Simulation summary

* AsBiO3 in Pna21, scheme: MBD-FI, parts: layers: HSE06+MBD-FI (on r²SCAN+D4's structures) E_exf (HSE06+MBD-FI) 16.2 meV Å⁻²
* 2H-tungsten(IV) sulfide in P63/mmc, scheme: MBD-FI, parts: layers: HSE06+MBD-FI E_exf (HSE06+MBD-FI) 18.5 meV Å⁻²